Simulation summary

ZrZnSb2 (Amm2)
functional: SCAN
remark: doubtful
mean Fermi velocity ⟨v_F⟩: 5.591 10⁵ m/s

Ca3Zn (P-6m2)
functional: PBEsol
remark: doubtful
mean Fermi velocity ⟨v_F⟩: 2.426 10⁵ m/s

Ga₂InAu (P4/mmm, tetragonal)
functional: rSCAN
remark: doubtful
mean Fermi velocity ⟨v_F⟩: 9.937 10⁵ m/s

AgSr₂ (I4/mmm, tetragonal), on the lattice of Ba2Ag
functional: LDA
mean Fermi velocity ⟨v_F⟩: 3.984 10⁵ m/s